First-principles data

We ran AM05 on orthorhombic WRuIrCo (space group Pmmm, no. 47) and found that its E_f is -0.16 eV per atom. When Ga3AlP2Bi2 (space group P3m1) is calculated with HSE06 hybrid DFT (remark: doubtful: it includes the strain energy of another functional's geometry), the E_f is -0.17 eV per atom.